DFT results

optB88-vdW gives a (1 1 0) slab of Sc5Pt4Zn (space group P4/mmm) (film 9.4 angstroms in thickness) (remark: doubtful: it includes the strain energy of another functional's geometry) a surface formation energy of 1.54 J m⁻².
GGA-PBEsol gives a neutral Nb interstitial in Nb10Si6C (space group P-31m) (34-atom cell) a D(E) averaged from about 0.4 eV below to about 0.4 eV above EF of 0.483 states/eV per atom.
r²SCAN gives a (1 0 0) slab of WRhPt (space group I4mm) (film 6.9 angstroms in thickness) an avg. NN distance rNN of 2.593 Å, a vertical distance between the film's topmost and bottommost nuclei of 5.638 Å and a min. internuclear distance of 2.547 Å.
r²SCAN+rVV10 gives the (11-20) surface of BaReF6 (space group R-3m) (3.7 Å film) a surface formation energy of 0.40 J m⁻².
rSCAN gives a (0 0 1) slab of RbClF (space group I4/mmm) (film 9.2 angstroms in thickness) (remark: doubtful: it includes the strain energy of another functional's geometry) a surface formation energy of 0.21 J m⁻².
GGA-PBEsol predicts that an indium atom occupying a tin lattice site (site 1 of 4) in Au3CuSn4 (space group P-3m1) (substitution level 1/24) has a D(E) averaged from about 0.4 eV below to about 0.4 eV above EF of 0.348 states/eV per atom.
r²SCAN predicts that a (11-20) slab of 2H-aluminum monophosphide (film 11.6 angstroms in thickness) has a CBM depth below vacuum of 3.79 eV.
HISS+SOC predicts that a (0 1 0) slab of In3As2Sb (space group Cmc2_1) (film 11.4 angstroms in thickness) has an E_vac − E_VBM of 5.24 eV.
r²SCAN gives a neutral vacancy on the titanium sublattice (site 3 of 3) in NaTi5Se8 (space group C2/m) (28-atom host supercell) a D(E) averaged from about 0.4 eV below to about 0.4 eV above EF of 0.579 states/eV per atom.
r²SCAN gives a (1 0 0) slab of Nb4WGe3 (space group I4/mcm) (film 10.0 angstroms in thickness) an avg. NN distance rNN of 2.626 Å, a vertical distance between the film's topmost and bottommost nuclei of 9.161 Å and a min. internuclear distance of 2.560 Å.
r²SCAN predicts that AgSn2As3 (space group Cc) has a bulk modulus B0 of 56 GPa.
HSE predicts that Zr2Ag3PdSn2 (space group Pn-3m) has a mean atomic volume of 19.1 Å3/atom.